[Cu(C<sub>3</sub>H<sub>2</sub>O<sub>4</sub>)(OH)(H<sub>2</sub>O)<sub>2</sub>]− in water, square pyramidal, doublet, ligand bound by 2 carboxyl O; ligand, in any protonation state: malonate by ωB97M-V/SMD//B3LYP-D4 with no outer waters → HOMO energy level (E<sub>HOMO</sub>) -9.488 eV, LUMO energy (may be a diffuse state) 0.135 eV, continuum-model energy of solvation -334.0 kJ mol⁻¹, dipole moment μ about the centre of mass 8.73 D
splitting of SiH<sub>3</sub>CH<sub>3</sub>* into CH<sub>3</sub>* and SiH<sub>3</sub>* on the NbSi<sub>2</sub>(10-12) surface with silicon as the outermost layer by harmonic transition-state theory on rev-vdW-DF2 (remark: this method missed its lab check on barriers) → log10 k<sub>fwd</sub> (s⁻¹) at 200 °C -0.1, log10 k<sub>fwd</sub> (s⁻¹) at 300 °C 2.1, log10 k<sub>fwd</sub> (s⁻¹) at 400 °C 3.7, log10 of the reverse reaction rate per site in s⁻¹ at unit coverages and 300 °C -1.0, log10 γ at 300 °C, γ = reaction probability per gas-surface collision -7.2
one layer of pseudomorphic Ni on Ru(0001) by r²SCAN+rVV10 (remark: the program warned about an electronic state; the added element's arrangement is assumed) → electron work function 4.56 eV
tetragonal LaPt<sub>2</sub>Si<sub>2</sub> (space group P4/nmm), r2SCAN structure by LAK + Boltzmann transport with a constant mean free path (remark: the same calculation in r2SCAN missed its lab check; the mean Hall coefficient's sign depends on the scattering that is assumed; so anisotropic that a polycrystal's value can lie far from the mean) → ordinary R<sub>H</sub> (B ∥ a, B → 0, 295 K) -1.84 ×10⁻¹⁰ m³/C, normal Hall coefficient at 295 K in a weak magnetic field parallel to c (negative for n-type conduction) 0.752 ×10⁻¹⁰ m³/C, ordinary Hall coefficient R<sub>0</sub> in the weak-field limit at 295 K, averaged over directions (negative for electron-like carriers) -0.974 ×10⁻¹⁰ m³/C
reaction Ti(cyclo[CCHCHCHCHCH])(C6H6)* → Ti(C6H6)* + cyclo[CCHCHCHCHCH]* on Si-terminated C54-TiSi2(111) by harmonic transition-state theory on rev-vdW-DF2 (remark: this method missed its lab check on barriers; the saddle has no imaginary mode on a rigid slab) → log10 k<sub>fwd</sub> (s⁻¹) at 200 °C 8.7, log10 k<sub>fwd</sub> (s⁻¹) at 300 °C 9.4, log10 k<sub>fwd</sub> (s⁻¹) at 400 °C 9.9, log10 of the reverse reaction rate per site in s⁻¹ at unit coverages and 300 °C 0.5
NH<sub>2</sub>/NH-terminated amorphous Si<sub>3</sub>N<sub>4</sub> (4.3 NH<sub>2</sub>/nm², 4.3 NH/nm²), reaction NMe3 → C3H9N* (in which the surface's N-Si bond parts; NMe3 = trimethylamine), 1.16 nm² cell, gas at 10 Pa by transition-state theory on ωB97M-V//r²SCAN+rVV10 (remark: r2SCAN+rVV10 missed its lab check on sticking probabilities; its edge-sharing tetrahedra may be unusually reactive; one patch of a glass that a learned potential made; the slab has a lower form) → Arrhenius activation energy E<sub>a</sub> with the adsorbed state as initial state, T = 250 °C 1.28 eV, log10 of the rate constant from the adsorbed state in s⁻¹ at 250 °C -1.1, log10(forward TOF / s⁻¹) at 250 °C, without the back reaction -7.8
the gas-phase dissociative electron attachment e⁻ + Ta(NtBu)F2 → Ta(NtBu)F⁻ + F by ωB97M-V//ωB97X-D3(BJ) (remark: not checked against measurements) → minimum energy thermochemically required for the reaction at 0 K 5.22 eV
gaseous GaF2Cl⁺, doublet, cation of: chlorodifluorogallium by ωB97X-D3(BJ) → Ga–F distance (center to ligand) 1.689 Å, gallium–chlorine distance 2.370 Å, ∠Cl–Ga–F 103 degrees, F–Ga–F angle 154 degrees